Calculated properties

Compound & Symmetry & System & Theory & Remark & Result \\
\hline
the reaction Ru(C2H4)* → Ru* + C2H4* on Ru(10-11) & - & - & r²SCAN+rVV10//rev-vdW-DF2 & the same calculation in rev-vdW-DF2 missed its lab check; DFT didn't follow the whole path & intrinsic activation energy of the surface step, from the adsorbed reactant 0.33 eV \\
N_O in amorphous In-Ga oxide (In:Ga = 1:2) & - & at the position of a host O atom formerly bound to Ga (1.87 Å), Ga (1.88 Å) and Ga (2.04 Å) & r²SCAN & a learned potential made the glass; not checked against measurements, and a related check on crystals missed; a single hole may be bound too weakly; one site in one model & donor ionization energy (1+/0) 0.84 eV; (0/1-) acceptor level below the conduction band 0.54 eV; (1+/0) donor level above the valence band 1.03 eV; acceptor ionization energy (0/1-) 1.32 eV \\
thermal Al$_3$Ta ALD with the TaBr$_5$–Al(N(CH$_3$)$_2$)3–H$_2$ pulse sequence on the Al-terminated Al$_3$Ta(110) starting surface & - & doses: 10 Pa for 2 s then 100 Pa for 10 s then 100 Pa for 10 s, with 5 s purges & a mean-field microkinetic model on optB88-vdW//rev-vdW-DF2 (worse than guessing on published processes) & this model missed its lab check; saturation is unsure, as dense layers rebuild the surface; no growth of Al3Ta, with solid TaC favoured; that may be false, as this functional puts deposition too far uphill; not yet steady & net growth per cycle of aluminum at a deposition temperature of 100 °C -0.019 atoms/nm²; net growth per cycle of tantalum at a deposition temperature of 100 °C 0.012 atoms/nm² \\
free-standing ZrO$_2$ slab (parent phase: monoclinic P21/c, orientation: (001), cation layers: 3) & - & unpassivated & r²SCAN+rVV10 & not checked against measurements; it may have no barrier to the lower form; only metastable & mean metal–ligand bond distance ⟨d⟩ in metal layer 1 numbered from the termination with the higher vacuum level 2.069 angstrom; mean metal–ligand bond distance ⟨d⟩ in metal layer 2 numbered from the termination with the higher vacuum level 2.132 angstrom; mean metal–ligand bond distance ⟨d⟩ in metal layer 3 numbered from the termination with the higher vacuum level 2.064 angstrom \\
N2 adsorbed on Ni/Si-terminated NiSi(111) & - & - & rev-vdW-DF2 & this method missed its lab check & energy of adsorption (negative = exothermic) -0.29 eV; formation energy relative to NH$_3$(g) and H$_2$(g) 1.40 eV \\
Si & - & ($\mathrm{Al_{Si}}$ + $\mathrm{In_{Si}}$) complex, charge -1, spin 1/2, about C3v symmetry, nucleus: Si with 4 Si at 2.35 to 2.36 Å, 5.81 Å from the atom with the most spin, mean of 3 alike & DD-PBE0 on HSE06 geometries & - & ∫(ρ↑ − ρ↓) dV over the atom's Voronoi cell 0.013 electrons \\
gas-phase dissociation SiH2(vinyl) → SiH2 + C2H3 & - & - & ωB97M-V//ωB97X-D3(BJ) & not checked against measurements & bond dissociation energy D_0 3.09 eV \\
gaseous AlMe(SiMe3)⁻ & - & singlet, anion of: methyl(trimethylsilyl)aluminium & ωB97X-D3(BJ) & - & Hirshfeld charge on Al -0.23 e; Hirshfeld (stockholder) charge of the coordinated methyl group -0.36 e; Hirshfeld charge on the trimethylsilyl ligand -0.41 e \\
wurtzite GaN containing 16.7 at.% erbium relative to total cations & - & zero pressure, one Ga$_{40}$Er$_8$N$_{48}$ SQS, single-domain state & GGA-PBEsol & not checked against measurements & C11 279 GPa; C12 127 GPa; C13 110 GPa; C33 273 GPa; C44 74 GPa \\
amorphous InGaZnO4 of low density (5.24 g/cm³) & - & In atom (bonded to 5 O; to 6 O without the defect; 2.66 Å from the defect) at an O vacancy (charge +2; the missing O was bonded to 2 In and 2 Zn; nearest metals In at 2.4 Å, Zn at 2.4 Å, Zn at 2.5 Å, In at 2.7 Å and Ga at 3.4 Å) & r²SCAN & not checked against measurements; a learned potential made the glass; without the cell's charged background, about 0.2 eV higher per unit of positive charge; with the core hole its sign may differ & initial-state In 1s core-level binding energy shift relative to the In average in the defect-free film 0.52 eV; change in the atom's initial-state In 1s binding energy on introducing the defect 0.49 eV \\
Mo3Si & Pm-3n & randomly placed Si vacancies, 3.1 per 100 lattice sites, or 12% of the Si sites & LDA on PBEsol geometries & - & DOS at E$_F$ 0.50 states/(eV atom) \\
NH$_2$/a-HfO$_2$ (6.7 F nm⁻²) & - & adsorbed as the whole molecule, 0.84 per square nanometre & ωB97M-V//r²SCAN+rVV10 & not checked against measurements; one small patch, and a learned potential made the glass; the surface is metastable, as it has a lower form; a bond of the surface opens & adsorption energy, defined as E(adsorbate/surface) − E(surface) − E(free adsorbate) -1.29 eV \\
TiAl & P4/mmm & $\mathrm{S_{i}}$ center, H$_2$S/H$_2$ atmosphere at 1 bar per gas, in the absence of compound formation & PBEsol on rescaled r²SCAN geometries & not checked against measurements; run without spin, though r2SCAN would give the crystal moments & base-10 logarithm of the solid solubility of sulfur at 100 °C in atoms per matrix atom -6.6; base-10 logarithm of the solid solubility of sulfur at 400 °C in atoms per matrix atom -5.1; base-10 logarithm of the solid solubility of sulfur at 800 °C in atoms per matrix atom -4.3 \\
breaking of the Si-O bond in a cluster model of SiO$_2$, Si(OSiH$_3$)$_2$Cl-OSiH$_3$, by HF with H$_3$O⁺ participation in the aqueous phase & - & 3 more waters included explicitly, 1 mol dm⁻³ etchant with its components already associated, proceeds associatively & PBE0-D3(BJ)/SMD//B3LYP-D4 & this method missed its lab check; the change with temperature is unreliable & base-10 logarithm of the per-bond Eyring rate in s⁻¹ at 80 °C and a pre-associated etchant concentration of 1 mol L⁻¹ -0.3 \\
titanium replacing one silicon atom 4.5 Å beneath the tetragonal MoSi$_2$(110) surface terminated by molybdenum and silicon & - & - & BEEF-vdW on rescaled rev-vdW-DF2 geometries & the same calculation in rev-vdW-DF2 missed its lab check on pure metals & formation energy of substitutional Ti on the Si site (referenced to the elemental solids) 0.88 eV \\
4-monolayer-thick MoSe$_2$ nanosheet in an AbA-BcB-AbA-BaB arrangement & - & bottom-up stacking notation, uppercase anions & r²SCAN+rVV10 & - & lattice const. (fixed to the 1L value) 3.302 angstrom \\
gas-phase dissociative ionization e⁻ + AlF3(thf) → AlF2(thf) + F⁺ + 2 e⁻ & - & thf: tetrahydrofuran & B2GP-PLYP-D3(BJ)//ωB97X-D3(BJ) & not checked against measurements & thermochemical threshold at 0 K 24.53 eV \\
clean (110) facet of Mo & - & reaction MoO2(acac)2 → C10H13MoO6* + H* (by C-H scission; MoO2(acac)2 = bis(acetylacetonato)dioxomolybdenum) at a full inhibitor layer of acetic acid (bound by AcOH → C2H3O* + O* + ½ H2; 3.9 per nm²), less one molecule per cell,, cell footprint 1.54 nm², gas pressure set to 10 Pa & transition-state theory on optB88-vdW//r²SCAN+rVV10 & not checked against measurements; assumes that the H is carried off; no path to this product was searched; with estimated vibrations & log10 of the net turnover frequency in s⁻¹ at 150 °C, neglecting competing reactions 0.4; log10 of the net turnover frequency in s⁻¹ at 250 °C, neglecting competing reactions 2.8; log10 of the net turnover frequency in s⁻¹ at 350 °C, neglecting competing reactions 3.9 \\
α-quartz SiO2(0001) with 9.7 F per nm² & - & etch step (*O)2SiF2 + CHF3(g) → (*O)SiF3 + *OCHF2 (CHF3 breaking the Si-O back bond), 1.44 nm² cell & HSE06-D3(BJ)//r²SCAN+rVV10 with a CCSD(T) cluster correction & not checked against measurements & binding energy of the reactant to the surface (negative if bound) -0.16 eV; product energy minus the sum of the isolated reactant energies 1.33 eV \\
gas-phase reaction TiCp(OEt)3 → TiCp(OEt)2 + OEt & - & - & a collision-limit estimate on ωB97M-V//PBE0-D3(BJ) & not checked against measurements; unsure, as CCSD(T) disagrees & log10 k$_∞$ (s⁻¹), upper bound, 200 °C -15.6; log10 k$_∞$ (s⁻¹), upper bound, 300 °C -9.3; log10 k$_∞$ (s⁻¹), upper bound, 400 °C -4.8 \\
amorphous In-Ga-Zn oxide (In:Ga:Zn = 1:3:6) & - & Ga atom (bonded to 4 O; 2.25 Å from the defect) at interstitial H (charge -1; as H on metal; nearest metals Ga at 1.6 Å, Ga at 2.3 Å, Zn at 2.6 Å, Zn at 3.1 Å and Zn at 3.3 Å) & HSE06 on r²SCAN geometries & such values missed their lab check; a learned potential made the glass; usually not the lowest form at this charge & ⁷¹Ga NMR quadrupolar coupling parameter C_Q -22.4 MHz \\
HfSiO$_4$ & I4$_1$/amd & $\mathrm{V_{Hf}}$ center, spin magnetic moments of 1 and 0 μB in charge states -3 and -4, respectively & HSE & one charge is never the lowest (negative U); such values missed their lab check & photoluminescence linewidth at 0 K for recombination of a conduction-band electron with the defect in charge state -3 0.64 eV \\
ScRuSi & Pnma & - & r²SCAN & not checked against measurements & Sc s contribution to the projected density of states at the Fermi level 1 %; percentage Sc p character of the projected density of states at the Fermi level 2 %; Sc d-orbital share of the PDOS at E$_F$ 37 %; Ru s contribution to the projected density of states at the Fermi level 1 %; percentage Ru p character of the projected density of states at the Fermi level 3 %; Ru d-orbital share of the PDOS at E$_F$ 33 % \\
Ca substituting for Al at the (01-12) twin boundary in corundum Al2O3 & - & charge -1, one solute atom per 0.98 nm² & r²SCAN & not checked against measurements; no finite-size charge correction & minimum segregation energy over all sites, relative to a substitutional site in bulk Al$_2$O$_3$ (negative if bound) -1.17 eV \\
fluorinated wurtzite ZnO(10$\bar{1}$0) with 11.9 F/nm² & - & reaction Zn(CH3COO)* + F* + CH3COOH(g) → Zn(CH3COO)2* + HF(g) at a top Zn atom (originally bonded to 4 F and 1 O), simulation cell with a 1.34 nm² cross-section parallel to the surface & ωB97M-V//r²SCAN+rVV10 & not checked against measurements; the surface is metastable, as it has a lower form & ΔE of ligand uptake -0.98 eV \\
oxygen vacancy near the a-HfO$_2$/a-InGa$_3$Zn$_2$O$_8$ interface & - & 0.7 Å into the amorphous InGa3Zn2O8 from interface 1, total charge 0, reaction: the O vacancy + H2 → 2 H on its cations & HISS + transition-state theory with a kT/h prefactor & one path at one site in one model; an end point may not be fully relaxed; may include a change elsewhere in the stack; not checked against measurements & log10(k$_f$/s⁻¹) with zero-point energy correction at 125 °C -5.8; log10(k$_f$/s⁻¹) with zero-point energy correction at 400 °C 2.1 \\
InP & - & $\mathrm{C_{P}}$ center, charge -1, atom: P with 4 In at 2.55 to 2.61 Å, 4.1 Å from the defect & r²SCAN ΔSCF & such values missed their lab check, which had only other elements; one k-point can split like atoms by about 0.3 eV & P 2p core-level shift (CLS) referenced to the ideal bulk crystal -0.30 eV; P 2p BE shift due to initial-state effects, relative to the perfect lattice -0.28 eV; final-state term of the P 2p CLS (referenced to the defect-free bulk) -0.02 eV \\
gaseous Fe(CO)3(NH3)⁻ & - & doublet, anion of: amminetricarbonyliron & ωB97X-D3(BJ) & - & largest ∠C–Fe–N 114 deg \\
gaseous (SiMeCl2)2 & - & name: 1,1,2,2-tetrachloro-1,2-dimethyldisilane & ωB97M-V//ωB97X-D3(BJ) & - & Cl(3p) character of the hole left by vertical ionisation 45 %; Si(3p) character of the hole left by vertical ionisation 27 %; C(2p) character of the hole left by vertical ionisation 15 %; Si(3s) character of the hole left by vertical ionisation 5 %; fraction of the orbital vacated by vertical ionization not spanned by the occupied free-atom shells 5 %; root-mean-square orbital radius r$_{rms}$ of the electron removed by vertical ionization 2.3 angstrom \\
Sc$_3$TlB & Pm$\bar{3}$m & at the r2SCAN equilibrium geometry & r²SCAN with spin–orbit coupling & - & average Fermi velocity 2.88 ×10⁵ m/s \\
single-layer H-MoTe$_2$ capped with an antiparallel PtS$_2$ monolayer in the AbA BaC arrangement & - & stacking notation starts at the bottom, capitals mark anions, common in-plane lattice imposed on the layers & r²SCAN+rVV10 & not checked against measurements & d$_{int}$ (distance between the layers' facing atomic planes) 3.262 angstrom; electrostatic potential step Δφ across the slab (vacuum above minus below) -262.9 mV; ω$_{shear}$ (rigid layers) 16.1 cm-1; layer-breathing mode (LBM) frequency for rigid layers 27.8 cm-1; bottom-to-top interlayer electron transfer Δn 8.12 ×10¹² cm⁻² \\
gas-phase electron-impact dissociative ionization e + Sn(SiH$_3$)$_4$ → Sn(SiH$_3$)$_3$⁺ + SiH$_3$ + 2e & - & - & CCSD(T)//ωB97X-D3(BJ) & not checked against measurements & thermochemical threshold at 0 K 9.56 eV \\